DFT results

Calculations on Li_Cu in L12 Cu₃Pd [#221] (1-in-24 replacement) with DFT-r2SCAN yield a lattice constant a of 3.673 Å, a mean distance from the doped site to its 12 nearest neighbours of 2.607 Å and a change in volume per atom of 0.044 %.
With DFT-PBEsol, we obtain for Ti substituting for Y in LaYRu2Si2 [P4mm] (1 in 4) a lattice constant a of 4.159 Å, a lattice constant c of 6.787 Å, a mean distance from the doped site to its 10 nearest neighbours of 2.908 Å and a change in volume per atom of -1.195 %.
With DFT-PBEsol, we obtain for hexagonal manganese zinc gallium carbide Mn₄ZnGaC₂ [#187] a lattice constant a of 2.840 Å, a lattice constant c of 12.24 Å, a density of 7.359 g/cm³, a mean distance to the nearest neighbour of 2.101 Å and a shortest distance between two atoms of 1.923 Å.
Calculations on Pb substituting for Si (site 2 of 2) in SiSe2 [P21/c] (1 in 8) with r2SCAN+rVV10 yield a lattice constant a of 6.283 Å, a lattice constant b of 17.26 Å, a lattice constant c of 6.267 Å, a mean distance from the doped site to its 4 nearest neighbours of 2.647 Å and a change in volume per atom of 3.162 %.
Calculations on tetragonal Ge₃Pt₄SiY₂ [#115] with DFT-r2SCAN yield a lattice constant a of 4.258 Å and a lattice constant c of 9.987 Å.
Calculations on Cd substituting for Ga in TaCuGa2 [P4/mmm] (1 in 16) with DFT-r2SCAN yield a lattice constant a of 3.937 Å, a lattice constant c of 3.799 Å, a mean distance from the doped site to its 12 nearest neighbours of 2.786 Å and a change in volume per atom of 1.189 %.
Calculations on tetragonal intermetallic TiRhCoIn [#119] with DFT-r2SCAN yield a lattice constant a of 4.388 Å and a lattice constant c of 6.200 Å.
With DFT-PBEsol, we obtain for UCdO4 [R-3m] a lattice constant a of 3.810 Å and a lattice constant c of 17.77 Å. Experimentally, UCdO4 (R-3m) has a = 3.864, c = 17.46 Å (α, powder diffraction).
With DFT-r2SCAN, we obtain for monoclinic Pd₈SSi₂ [#12] a lattice constant a of 14.67 Å, a lattice constant b of 3.947 Å, a lattice constant c of 5.821 Å, a density of 9.706 g/cm³, a mean distance to the nearest neighbour of 2.406 Å and a β of the conventional cell of 107.5 °.
With DFT-r2SCAN, we obtain for As_S (site 1 of 2) in monoclinic Ag₂Ga₂S₃Te [#5] (1-in-12 replacement) a lattice constant a of 12.35 Å, a lattice constant b of 5.738 Å, a lattice constant c of 6.021 Å, a mean distance from the doped site to its 4 nearest neighbours of 2.475 Å and a change in volume per atom of 0.655 %.
Calculations on tetragonal intermetallic MnCoGa₂ [#139] with DFT-PBEsol yield a lattice constant a of 3.855 Å and a lattice constant c of 6.581 Å.
Calculations on F_O (site 2 of 4) in monoclinic barium manganese oxide Ba₂MnO₃ [#15] (1-in-12 replacement) with DFT-HSE06 (remark: not the ground state) yield a lattice constant a of 5.816 Å, a lattice constant b of 11.77 Å, a lattice constant c of 12.73 Å, a mean distance from the doped site to its nearest neighbour of 2.566 Å and a change in volume per atom of 0.704 %.
Calculations on monoclinic Cd₅S₂Se₂Te [#8] with DFT-HSE06 yield a lattice constant a of 22.53 Å, a lattice constant b of 4.328 Å, a lattice constant c of 6.101 Å, a density of 5.286 g/cm³, a mean distance to the nearest neighbour of 2.610 Å and a β of the conventional cell of 105.7 °.
With DFT-r2SCAN, we obtain for Re_Zn in zinc-blende ZnS [#216] (12.5% Re doping) a lattice constant a of 5.390 Å, a mean distance from the doped site to its 4 nearest neighbours of 2.305 Å and a change in volume per atom of 0.169 %.
With DFT-PBEsol, we obtain for a (110)-cut slab of zirconium titanate (film thickness ca. 7 Å, Miller indices {100} referred to the underlying tetragonal lattice) a lattice constant a of 6.187 Å, a lattice constant b of 9.447 Å, a mean distance to the nearest neighbour of 1.908 Å and a height between the outermost atoms of 6.635 Å.
With DFT-r2SCAN, we obtain for Cd substituting for Sc in Sc2Mn2O7 [Fd-3m] (1 in 8) a lattice constant a of 9.607 Å, a mean distance from the doped site to its 8 nearest neighbours of 2.370 Å and a change in volume per atom of 0.961 %.
Calculations on FrRbMnF6 [F-43m] with DFT-HSE06 yield a lattice constant a of 9.015 Å, a density of 4.328 g/cm³, a mean distance to the nearest neighbour of 2.120 Å and a shortest distance between two atoms of 1.806 Å.
Calculations on Pb_Ge in hexagonal Ge₃N₈Si₃ [#174] (1-in-6 replacement) with DFT-r2SCAN yield a lattice constant a of 7.938 Å, a lattice constant c of 3.030 Å, a mean distance from the doped site to its 4 nearest neighbours of 2.066 Å and a change in volume per atom of 3.646 %.
With DFT-r2SCAN, we obtain for Ba_K (site 1 of 2) in orthorhombic francium potassium chloride FrK₃Cl₄ [#65] (1-in-12 replacement) a lattice constant a of 9.455 Å, a lattice constant b of 13.22 Å, a lattice constant c of 4.613 Å, a mean distance from the doped site to its 6 nearest neighbours of 3.070 Å and a change in volume per atom of 3.151 %.
With DFT-PBEsol, we obtain for Ni2CuBi4 [P21/m] a lattice constant a of 3.904 Å, a lattice constant b of 12.60 Å and a lattice constant c of 6.652 Å.
With DFT-r2SCAN, we obtain for Al_Si (next to 6 Pt and 3 Zr) in monoclinic zirconium platinum silicide Zr₃Pt₄Si₄ [#12] (1-in-12 replacement) a lattice constant a of 7.913 Å, a lattice constant b of 13.08 Å, a lattice constant c of 4.027 Å, a mean distance from the doped site to its 9 nearest neighbours of 2.671 Å and a change in volume per atom of 0.389 %.
With DFT-r2SCAN, we obtain for monoclinic CGa₃N₃Si [#6] a lattice constant a of 5.141 Å, a lattice constant b of 3.145 Å and a lattice constant c of 5.456 Å.
Calculations on Ti substituting for Sc in Sc4AlN5 [I4/m] (1 in 12) with DFT-r2SCAN yield a lattice constant a of 6.953 Å, a lattice constant c of 4.436 Å, a mean distance from the doped site to its 6 nearest neighbours of 2.146 Å and a change in volume per atom of -1.534 %.
Calculations on tetragonal intermetallic Pd₉AgBi₂ [#123] with DFT-r2SCAN yield a lattice constant a of 4.055 Å and a lattice constant c of 12.13 Å.